tetragonal pentatungsten trisilicide was studied in r²SCAN, where its lattice constant a equals 9.618 Å and its lattice constant c equals 4.941 Å. Measurements on it find a = 9.645 Å (tetragonal).
the gas-phase reaction MoBr4 + SiH4 → MoHBr3 + SiH3Br was studied in transition-state theory on PBE0-D3(BJ) (remark: not checked against measurements; oxidative addition wasn't searched), where its log10 of the rate per molecule in s⁻¹ under 100 Pa of the co-reactant (200 °C) equals -6.0, its log10 of the rate per molecule in s⁻¹ under 100 Pa of the co-reactant (300 °C) equals -4.3 and its log10 of the rate per molecule in s⁻¹ under 100 Pa of the co-reactant (400 °C) equals -3.1.
Within r2SCAN+rVV10//rev-vdW-DF2, HCHO on Si-terminated hexagonal MoSi2(10-11) (remark: the same calculation in rev-vdW-DF2 missed its lab check on binding energies) is found to have a harmonic free energy of adsorption at 10 Pa (200 °C) of -0.88 eV, a harmonic free energy of adsorption at 10 Pa (300 °C) of -0.62 eV and a harmonic free energy of adsorption at 10 Pa (400 °C) of -0.37 eV.
the reaction 3/4 WSi2(s) + WO2Cl2(g) → SiO2(s) + 7/4 W(s) + 1/2 SiCl4(g) was studied in r2SCAN+rVV10//rev-vdW-DF2 (remark: this method missed its lab check, putting depositions too far uphill), where its electronic reaction energy equals -4.46 eV, its reaction free energy with each gas at 1 bar (200 °C) equals -3.75 eV, its reaction free energy with each gas at 1 bar (300 °C) equals -3.62 eV and its reaction free energy with each gas at 1 bar (400 °C) equals -3.48 eV.